Calculated properties

[DFT (PBEsol)] orthorhombic MgIrAl₂ (Cmcm, orthorhombic), wavelength: 532, thickness: 10: minimum plasma frequency over polarization directions = 2.86 eV, reflectivity at 532 nm = 54 %, plasmonic figure of merit −ε′/ε″ at 532 nm = 0.25, perceptual lightness L* = 80, CIELAB red–green component = 3, b* (yellowness/blueness) = 8
[r2SCAN meta-GGA] tetragonal PdAl₂S₄ (I4/m, tetragonal): ion-clamped dielectric constant = 6.41
[rev-vdW-DF2] rhombohedral Pb₃InPSe₃ (R3m, rhombohedral): mean atomic volume = 28.9 Å³/atom
[r2SCAN+rVV10] hexagonal AcRh₃Ga₂ (P6/mmm, hexagonal): ΔHf = -0.86 eV atom⁻¹
[PBEsol with the coupling to phonons] B2 ScAl (Pm-3m): Sommerfeld coefficient = 2.08 mJ/(mol K²)
[r2SCAN meta-GGA] monoclinic Na₃SbO₄ (P2/c, monoclinic): ΔHf = -1.83 eV atom⁻¹; vs expt.: Na3SbO4 (phase not stated): formation enthalpy -352 kcal/mol (298 K)
[r2SCAN meta-GGA] BaCdTe2 (P63mc): ΔHf = -1.19 eV atom⁻¹
[r2SCAN+rVV10] hexagonal Rb₆ZnTe₄ (P6₃mc, hexagonal): maximum electromechanical coupling coefficient k_t² = 12.1 %, highest longitudinal piezoelectric charge constant = 53.2 pC/N, highest longitudinal piezoelectric stress constant = 0.39 C m⁻², largest transverse piezoelectric stress coefficient e31,f of a film clamped in plane = 0.44 C m⁻², highest longitudinal piezoelectric g constant = 579.8 mV m/N, maximum energy harvesting figure of merit e31,f²/ε = 2.6 GPa